DFT-r2SCAN gives Ca3Rh6Ge5 (space group Pmmn) an electrons per atom (filled shells, Rh 4d) of 8.5, a band centre from the Fermi level (filled shells, Rh 4d) of -2.71 eV, an electrons per atom (filled shells, Ge 4s) of 1.5, a band centre from the Fermi level (filled shells, Ge 4s) of -9.14 eV, an electrons per atom (filled shells, Ge 4p) of 2.9 and a band centre from the Fermi level (filled shells, Ge 4p) of -3.43 eV.
DFT-r2SCAN predicts that Ag2GaBO4 (space group I-4) has an electrons per atom (filled shells, B 2p) of 1.0, a band centre from the valence band top (filled shells, B 2p) of -5.96 eV, an electrons per atom (filled shells, O 2p) of 5.0 and a band centre from the valence band top (filled shells, O 2p) of -3.67 eV.
DFT-r2SCAN predicts that Sc6As2SeS3 (space group C2/m) has an electrons per atom (filled shells, Sc 3d) of 1.9, a band centre from the Fermi level (filled shells, Sc 3d) of -3.45 eV, an electrons per atom (filled shells, As 4s) of 1.6, a band centre from the Fermi level (filled shells, As 4s) of -11.69 eV, an electrons per atom (filled shells, As 4p) of 4.1 and a band centre from the Fermi level (filled shells, As 4p) of -3.47 eV.
r2SCAN+U predicts that LaMnPoO6 (space group C2/c) has an electrons per atom (filled shells, La 5d) of 1.0, a band centre from the valence band top (filled shells, La 5d) of -3.81 eV, an electrons per atom (filled shells, La 4f) of 0.2, a band centre from the valence band top (filled shells, La 4f) of -2.76 eV, an electrons per atom (filled shells, Mn 3d) of 4.9 and a band centre from the valence band top (filled shells, Mn 3d) of -3.81 eV.
DFT-r2SCAN gives La7Fe4C9 (space group C2/m) an electrons per atom (filled shells, La 5d) of 2.0, a band centre from the Fermi level (filled shells, La 5d) of -2.74 eV, an electrons per atom (filled shells, La 4f) of 0.2, a band centre from the Fermi level (filled shells, La 4f) of -2.13 eV, an electrons per atom (filled shells, Fe 3d) of 6.7 and a band centre from the Fermi level (filled shells, Fe 3d) of -2.62 eV.
r2SCAN+U predicts that Rb3Zn2VF9 (space group P-3m1) has an electrons per atom (filled shells, F 2p) of 5.8 and a band centre from the valence band top (filled shells, F 2p) of -5.73 eV.
DFT-r2SCAN predicts that Hf4Co2AsP (space group Pm) has an electrons per atom (filled shells, Hf 5d) of 3.1, a band centre from the Fermi level (filled shells, Hf 5d) of -2.38 eV, an electrons per atom (filled shells, Co 3d) of 7.9, a band centre from the Fermi level (filled shells, Co 3d) of -1.84 eV, an electrons per atom (filled shells, As 4s) of 1.5 and a band centre from the Fermi level (filled shells, As 4s) of -12.29 eV.
DFT-r2SCAN predicts that FeRh5Ga6 (space group Immm) has an electrons per atom (filled shells, Fe 3d) of 7.0, a band centre from the Fermi level (filled shells, Fe 3d) of -1.72 eV, an electrons per atom (filled shells, Rh 4d) of 8.4, a band centre from the Fermi level (filled shells, Rh 4d) of -3.06 eV, an electrons per atom (filled shells, Ga 4s) of 1.0 and a band centre from the Fermi level (filled shells, Ga 4s) of -8.04 eV.
r2SCAN+rVV10 gives Rb4LuSbCl12 (space group P4/mmm) an electrons per atom (filled shells, Rb 4p) of 6.0, a band centre from the valence band top (filled shells, Rb 4p) of -8.89 eV, an electrons per atom (filled shells, Lu 5d) of 1.8, an electrons per atom (filled shells, Lu 4f) of 14, a band centre from the valence band top (filled shells, Lu 4f) of -2.25 eV and an electrons per atom (filled shells, Sb 5s) of 1.3.
DFT-r2SCAN gives LaMg3Rh (space group P21/m) an electrons per atom (filled shells, La 5d) of 2.7, a band centre from the Fermi level (filled shells, La 5d) of -2.05 eV, an electrons per atom (filled shells, La 4f) of 0.2, a band centre from the Fermi level (filled shells, La 4f) of -1.68 eV, an electrons per atom (filled shells, Rh 4d) of 8.6 and a band centre from the Fermi level (filled shells, Rh 4d) of -2.35 eV.
DFT-r2SCAN predicts that InW4Se8 (space group F-43m) has an electrons per atom (filled shells, In 5s) of 1.0, a band centre from the valence band top (filled shells, In 5s) of -7.10 eV, an electrons per atom (filled shells, In 5p) of 1.6, an electrons per atom (filled shells, W 5d) of 5.0, a band centre from the valence band top (filled shells, W 5d) of -2.69 eV and an electrons per atom (filled shells, Se 4p) of 4.4.
DFT-r2SCAN gives VIrPd2 (space group Amm2) an electrons per atom (filled shells, V 3d) of 3.7, a band centre from the Fermi level (filled shells, V 3d) of -2.28 eV, an electrons per atom (filled shells, Ir 5d) of 7.9, a band centre from the Fermi level (filled shells, Ir 5d) of -3.24 eV, an electrons per atom (filled shells, Pd 4d) of 9.2 and a band centre from the Fermi level (filled shells, Pd 4d) of -3.60 eV.
r2SCAN+rVV10 gives C4H14Cl2N2S2Te (space group P-1) an electrons per atom (filled shells, Te 5s) of 1.9, a band centre from the valence band top (filled shells, Te 5s) of -10.17 eV, an electrons per atom (filled shells, Te 5p) of 3.6, a band centre from the valence band top (filled shells, Te 5p) of -1.88 eV, an electrons per atom (filled shells, S 3p) of 4.2 and a band centre from the valence band top (filled shells, S 3p) of -2.44 eV.
DFT-r2SCAN predicts that La3NiInS7 (space group P63) has an electrons per atom (filled shells, La 5d) of 1.7, an electrons per atom (filled shells, La 4f) of 0.2, a band centre from the valence band top (filled shells, La 4f) of -1.49 eV, an electrons per atom (filled shells, Ni 3d) of 8.5, a band centre from the valence band top (filled shells, Ni 3d) of -2.13 eV and an electrons per atom (filled shells, In 5s) of 0.9.
DFT-r2SCAN gives EuLu2F8 (space group C2/m) an electrons per atom (filled shells, Eu 5d) of 0.6, a band centre from the valence band top (filled shells, Eu 5d) of -8.42 eV, an electrons per atom (filled shells, Eu 4f) of 7.0, a band centre from the valence band top (filled shells, Eu 4f) of -0.04 eV, an electrons per atom (filled shells, Lu 5d) of 0.9 and a band centre from the valence band top (filled shells, Lu 5d) of -8.77 eV.
DFT-r2SCAN gives Zr2(PO4)2(SO4) (space group Pc) an electrons per atom (filled shells, Zr 4d) of 1.7, a band centre from the valence band top (filled shells, Zr 4d) of -4.01 eV, an electrons per atom (filled shells, P 3p) of 1.0, a band centre from the valence band top (filled shells, P 3p) of -4.88 eV, an electrons per atom (filled shells, S 3p) of 1.2 and a band centre from the valence band top (filled shells, S 3p) of -6.80 eV.
r2SCAN+rVV10 predicts that Rb2CdAsH (space group P21/m) has an electrons per atom (filled shells, Rb 4p) of 6.0, a band centre from the valence band top (filled shells, Rb 4p) of -11.67 eV, an electrons per atom (filled shells, Cd 4d) of 10, a band centre from the valence band top (filled shells, Cd 4d) of -8.39 eV, an electrons per atom (filled shells, As 4s) of 1.8 and a band centre from the valence band top (filled shells, As 4s) of -9.21 eV.
r2SCAN+rVV10 gives Co5RhTe12 (space group C2/m) an electrons per atom (filled shells, Te 5p) of 4.1 and a band centre from the Fermi level (filled shells, Te 5p) of -3.23 eV.
r2SCAN+U predicts that TlCe(CO3)2 (space group C2/c) has an electrons per atom (filled shells, Tl 6s) of 1.9, a band centre from the valence band top (filled shells, Tl 6s) of -4.42 eV, an electrons per atom (filled shells, Tl 6p) of 0.4, a band centre from the valence band top (filled shells, Tl 6p) of -5.10 eV, an electrons per atom (filled shells, Ce 5d) of 1.1 and a band centre from the valence band top (filled shells, Ce 5d) of -5.99 eV.
DFT-r2SCAN gives LaCuGa5 (space group P4/mmm) an electrons per atom (filled shells, La 5d) of 2.6, a band centre from the Fermi level (filled shells, La 5d) of -2.91 eV, an electrons per atom (filled shells, La 4f) of 0.2, a band centre from the Fermi level (filled shells, La 4f) of -1.41 eV, an electrons per atom (filled shells, Cu 3d) of 9.6 and a band centre from the Fermi level (filled shells, Cu 3d) of -3.93 eV.
DFT-r2SCAN gives Pt3Cu3Zn2 (space group Pmmm) an electrons per atom (filled shells, Pt 5d) of 9.3, a band centre from the Fermi level (filled shells, Pt 5d) of -3.22 eV, an electrons per atom (filled shells, Cu 3d) of 9.8, a band centre from the Fermi level (filled shells, Cu 3d) of -2.63 eV, an electrons per atom (filled shells, Zn 3d) of 10 and a band centre from the Fermi level (filled shells, Zn 3d) of -7.29 eV.
DFT-r2SCAN predicts that K4PbF6 (space group R-3c) has an electrons per atom (filled shells, F 2p) of 5.8 and a band centre from the valence band top (filled shells, F 2p) of -2.51 eV.
r2SCAN+U gives Rb2KNpF8 (space group I-4m2) an electrons per atom (filled shells, Np 5f) of 3.3, a band centre from the valence band top (filled shells, Np 5f) of -1.35 eV, an electrons per atom (filled shells, F 2p) of 5.5 and a band centre from the valence band top (filled shells, F 2p) of -2.24 eV.
r2SCAN+rVV10 predicts that La4AgSe2S (space group P2/m) has an electrons per atom (filled shells, Se 4p) of 4.4, a band centre from the Fermi level (filled shells, Se 4p) of -4.21 eV, an electrons per atom (filled shells, S 3p) of 4.5 and a band centre from the Fermi level (filled shells, S 3p) of -4.36 eV.
DFT-r2SCAN predicts that Sr3CaNi (space group P21/m) has an electrons per atom (filled shells, Ni 3d) of 9.1 and a band centre from the Fermi level (filled shells, Ni 3d) of -1.64 eV.
DFT-r2SCAN gives Sc4AgZn3 (space group P4/mmm) an electrons per atom (filled shells, Sc 3d) of 2.1, a band centre from the Fermi level (filled shells, Sc 3d) of -1.60 eV, an electrons per atom (filled shells, Ag 4d) of 9.7, a band centre from the Fermi level (filled shells, Ag 4d) of -5.36 eV, an electrons per atom (filled shells, Zn 3d) of 9.9 and a band centre from the Fermi level (filled shells, Zn 3d) of -7.25 eV.
r2SCAN+rVV10 predicts that Cs3AgPb2Br9 (space group P-3m1) has an electrons per atom (filled shells, Pb 6p) of 1.5, an electrons per atom (filled shells, Br 4p) of 5.5 and a band centre from the Fermi level (filled shells, Br 4p) of -2.21 eV.
DFT-r2SCAN predicts that CaMg2Al9 (space group R-3m) has an electrons per atom (filled shells, Al 3p) of 2.4 and a band centre from the Fermi level (filled shells, Al 3p) of -3.78 eV.
DFT-r2SCAN predicts that Sc3CoGa2 (space group Pnma) has an electrons per atom (filled shells, Sc 3d) of 1.8, a band centre from the Fermi level (filled shells, Sc 3d) of -1.53 eV, an electrons per atom (filled shells, Co 3d) of 7.9, a band centre from the Fermi level (filled shells, Co 3d) of -1.87 eV, an electrons per atom (filled shells, Ga 4s) of 1.3 and a band centre from the Fermi level (filled shells, Ga 4s) of -6.49 eV.
DFT-r2SCAN predicts that MgAg4Zn3 (space group Pmm2) has an electrons per atom (filled shells, Ag 4d) of 9.9, a band centre from the Fermi level (filled shells, Ag 4d) of -5.23 eV, an electrons per atom (filled shells, Zn 3d) of 10 and a band centre from the Fermi level (filled shells, Zn 3d) of -7.77 eV.
DFT-r2SCAN gives Ba4AuGa (space group C2/c) an electrons per atom (filled shells, Ga 4p) of 3.4 and a band centre from the Fermi level (filled shells, Ga 4p) of -0.73 eV.
DFT-r2SCAN gives La2CuSi3 (space group Fmmm) an electrons per atom (filled shells, Si 3p) of 2.9 and a band centre from the Fermi level (filled shells, Si 3p) of -3.14 eV.